First-principles data

Crystal & Symmetry & Case & Functional & Result & expt. \\
\hline
Na4NiO3 & C2/m & - & r²SCAN+U & volume 14.0 Å³/atom & - \\
O5S2Sn2Y2 & I4/mmm & - & r²SCAN+rVV10, averaged at 300 K & mean hole mass 0.82 mₑ & - \\
K3BaBi4O12 & Im-3m & - & r²SCAN+rVV10, from the optical spectrum & plasma energy of the free electrons 3.16 eV & - \\
CHf4N3 & P6_3mc & - & r2SCAN & width of the hyperbolic range of photon energy 0.00 eV; chroma C* 20; lightness L* 78; redness a* 10; yellowness b* 18; least plasma energy over polarisations 3.62 eV & - \\
C2NiPa & P4/nmm & - & r2SCAN & energy above competing phases 31 meV/atom; states at Fermi level 0.24 per eV per atom & - \\
Br3Ca3Sn & Pm-3m & - & G0W0@r²SCAN & narrowing of the bands at the Fermi level by G0W0 from r2SCAN 11 %; occupied bandwidth by G0W0 from r2SCAN 0.87 eV; quasiparticle weight Z at the Fermi level by G0W0 from r2SCAN 0.53 & - \\
TeSeO4 & Pbam & (021) surface & r²SCAN+rVV10 & surface energy 0.39 J/m2 & - \\
INa & P6_3/mmc & - & HSE06 & calculated least direct gap 4.60 eV & INa (Fm-3m): band gap 5.9 eV (300 K, Tl-activated scintillator) \\
As3RbSi3 & Pmn2_1 & - & r²SCAN+rVV10 & volume 26.1 Å³/atom & - \\
Sb6Sn5 & R-3m & - & r2SCAN & spin polarisation of the current, negative for the minority spin 0.00 %; lowest plasma frequency of any direction 4.52 eV; highest plasma frequency of any direction 5.84 eV; resistivity times mean free path 17.2 10⁻¹⁶ Ω m²; resistivity times mean free path, along the best axis 15.1 10⁻¹⁶ Ω m²; resistivity times mean free path, along the worst axis 23.6 10⁻¹⁶ Ω m² & - \\
Co4CuNi3 & I4/mmm & - & r2SCAN & bulk modulus 211 GPa & - \\
Rb6SrF8 & Fm-3m & - & a learned potential, Reuss's bound at 300 K, on a structure that the potential relaxed and DFT didn't & Reuss bulk modulus at 300 K by a learned potential 24.7 GPa & - \\
CuO5Pd4 & Cccm & - & r²SCAN+U & shear modulus 39 GPa; Young's modulus 109 GPa & - \\
In4Rh3Ru & Im-3m & - & phonons alone in PBEsol, at 300 K & mean free path of electrons at 300 K 65.6 nm & - \\
K4Sb14Zn9 & R3m & temperature: 300 & Boltzmann equation in PET-MAD, on a structure that the potential relaxed and DFT didn't & share of the lattice thermal conductivity that is tunnelling between modes at 300 K by the Boltzmann equation in a learned potential 13.00 %; share of the heat-carrying phonons' scattering that is by four-phonon collisions at 300 K by the Boltzmann equation in a learned potential 12.0 %; free path beyond which half of the heat is carried at 300 K by the Boltzmann equation in a learned potential 42.3 nm; lattice thermal conductivity along a at 300 K by the Boltzmann equation in a learned potential 1.09 W/(m K); lattice thermal conductivity along b at 300 K by the Boltzmann equation in a learned potential 1.09 W/(m K); lattice thermal conductivity along c at 300 K by the Boltzmann equation in a learned potential 1.31 W/(m K) & - \\
AgAs2AuTe2 & P2_1/c & temperature: 600, bands: hse06, carriers: holes, doping: 19 & strained cells' levels (r²SCAN, without spin-orbit coupling) & holes' deformation potential 2.2 eV & - \\
Al3Li3Zn5 & P3m1 & - & r²SCAN, from the Fermi surface & mean plasma frequency 6.16 eV & - \\
F3PbRb & R3c & - & r2SCAN & density 5.66 g/cm³; energy above competing phases 15 meV/atom; cohesive energy 3.93 eV/atom & - \\
BiPo2Te3 & Cmcm & - & r²SCAN+rVV10 & energy of formation -0.03 eV/atom & - \\
BiO3Rb & Cmcm & - & HSE06 & energy of formation -1.01 eV/atom & - \\
BiSb7Zn4 & P2_1 & temperature: 600, bands: hse06, carriers: electrons, doping: 19 & AMSET without the carriers' screening of phonons (r²SCAN's bands fitted to HSE06's, with spin-orbit coupling) & rate at which polar phonons scatter electrons in the pure crystal at 600 K 14.8 per ps; Seebeck coefficient with 10¹⁹ electrons per cm³ at 600 K by AMSET -430 μV/K & - \\
As16Hg3Mg & P1 & temperature: 300 & r2SCAN & lattice thermal conductivity in its best direction at 300 K by the Boltzmann equation in r2SCAN 0.71 W/(m K); mean lattice thermal conductivity with one isotope of each element at 300 K by the Boltzmann equation in r2SCAN 0.59 W/(m K); share of the heat-carrying phonons' scattering that is by four-phonon collisions at 300 K by the Boltzmann equation in r2SCAN 21.2 %; free path beyond which half of the heat is carried at 300 K by the Boltzmann equation in r2SCAN 30.0 nm; lattice thermal conductivity along a at 300 K by the Boltzmann equation in r2SCAN 0.71 W/(m K); lattice thermal conductivity along b at 300 K by the Boltzmann equation in r2SCAN 0.49 W/(m K) & - \\
Na4GaAlTa2O10 & Pmc21 & gap: HSE06, wavelength: 1550, thickness: 500 & r²SCAN with independent particles and HSE06's gap & spread of the onset of absorption between polarisations 1.05 eV; absorption coefficient at 1550 nm 0.00 per μm; limiting solar efficiency of a film 500 nm thick 0.0 %; electronic permittivity by independent particles 3.47; Abbe number 29.4 & - \\
AgInSe2 & R3m & - & r²SCAN+rVV10 & bulk modulus 63 GPa & AgInSe2 (chalcopyrite, I-42d): bulk modulus 42 GPa \\